DFT results

With r²SCAN, we obtain for monoclinic Sr2Mg2SiSn (P21/m) an average nearest-neighbor distance at the 4-coordinate Sn site of 2.954 Å.
With r²SCAN, we obtain for monoclinic Zn2Sn2As3P (C2) an average nearest-neighbor distance at the 4-coordinate Sn site of 2.598 Å.